rhombohedral Sc3In3AlN7 [R3m], Ti_Sc (site 1 of 3), substitution level 1/9
functional: HSE06
remark: doubtful: it includes the strain energy of another functional's geometry
substitution energy: 1.20 eV

rhombohedral Sc4Ni2ZnGa [R-3m], Pt_Ni, substitution level 1/8
functional: HSE06
substitution energy: -2.12 eV

trigonal MgCdZn2S4 [P3m1], Ag_Cd, substitution level 1/4
functional: PET-OMAD-S (machine-learned potential)
substitution energy: 1.59 eV

BaCu8P4 [P-1], Zn substituting for Cu (11-fold site), 1 in 16
functional: HSE06
substitution energy: -0.10 eV

triclinic Mo4S2Se3Te3 [P1], Sb_Te (site 2 of 3), substitution level 1/6
functional: r²SCAN+D3(BJ)
substitution energy: 1.20 eV

rhombohedral BiRhF6 [R-3], Pt_Rh, substitution level 1/4
functional: r2SCAN
substitution energy: 2.24 eV

triclinic Al3As2Sb [P1], Sn_Al (site 4 of 6), substitution level 1/12
functional: PBEsol+D3(BJ)
remark: doubtful: it includes the strain energy of another functional's geometry
substitution energy: 1.08 eV

hexagonal Sn2GeSi [P-6m2], In_Si, substitution level 1/8
functional: SevenNet-0 (machine-learned potential)
substitution energy: 0.14 eV